Simulation summary

crystal; space group; system; theory; remark; result
calcium metaniobate; C2/m; (010) surface, 3.8 Å thick film; HSE12s; doubtful: it includes the strain energy of another functional's geometry; surface energy 0.8 J/m²
WPdNi4 intermetallic; F-43m; -; DFT-PBEsol; -; density of states within about 0.4 eV of the Fermi level 0.833 states/eV per atom